Calculations on orthorhombic Zr₃TaN₂ (Cmcm, No. 63) with r²SCAN yield a density of states N(E) averaged over approximately EF ± 0.4 eV of 0.407 states/eV per atom.
Calculations on a substitutional La impurity at the Ba site in tetragonal BaAg₂Sn₂ (I4/mmm, No. 139) (1 of 5 replaced) with vdW-DF3-opt2 yield a density of states N(E) averaged over approximately EF ± 0.4 eV of 0.379 states/eV per atom.
With HSEsol, we obtain for a neutral vacancy on the Cu sublattice (site 3 of 5) in hexagonal NiCu₁₅ (P6̄m2, No. 187) (48 atoms per supercell) a density of states N(E) averaged over approximately EF ± 0.4 eV of 0.252 states/eV per atom.
Calculations on trigonal La₃Rh₂In₃ (P31m, No. 157) with optB86b-vdW yield a density of states N(E) averaged over approximately EF ± 0.4 eV of 0.766 states/eV per atom.
Calculations on a neutral Pt vacancy (4-fold site) in MgLa2Pt3Sn4 (P-4m2) (30-atom cell) with GGA-PBEsol yield a density of states N(E) averaged over approximately EF ± 0.4 eV of 0.420 states/eV per atom.
Calculations on tetragonal La₂CuGa₄Al₃ (P4̄m2, No. 115) with HISS (remark: doubtful: the average over energy may be far from the value at the Fermi level itself, and can even change the other way) yield a density of states N(E) averaged over approximately EF ± 0.4 eV of 0.217 states/eV per atom.
With N12, we obtain for monoclinic ZrTe₂ (zirconium ditelluride) (C2/m, No. 12) a density of states N(E) averaged over approximately EF ± 0.4 eV of 0.333 states/eV per atom.
Calculations on Bi substituting for Ge in L12 Ni3Ge (Pm-3m) (1 in 8) with GGA-PBEsol yield a density of states N(E) averaged over approximately EF ± 0.4 eV of 0.633 states/eV per atom.
With r²SCAN, we obtain for tetragonal WFePd₆ (P4/mmm, No. 123) (remark: doubtful: the run may have ended in a false, metastable or unconverged electronic or spin state) a density of states N(E) averaged over approximately EF ± 0.4 eV of 0.712 states/eV per atom and a spin polarization near the Fermi level of -36.86 %.
With r²SCAN, we obtain for orthorhombic HfNb₂WSi₂ (Fmm2, No. 42) a density of states N(E) averaged over approximately EF ± 0.4 eV of 0.613 states/eV per atom, a GH of 109.9 GPa, a VRH Young's modulus of 279.5 GPa, a polycrystalline Poisson's ratio ν (Hill average) of 0.272, a speed of sound (longitudinal, polycrystalline) of 5.841 km s⁻¹ and a transverse elastic wave velocity in the polycrystal of 3.269 km s⁻¹.
Calculations on a neutral Pd vacancy (site 1 of 2) in MgPtPd4 (Cmmm) (36-atom cell) with HSE yield a density of states N(E) averaged over approximately EF ± 0.4 eV of 0.643 states/eV per atom.
With SCAN, we obtain for tetragonal Mg₅Sc₃ (I4/mmm, No. 139) a density of states N(E) averaged over approximately EF ± 0.4 eV of 0.807 states/eV per atom.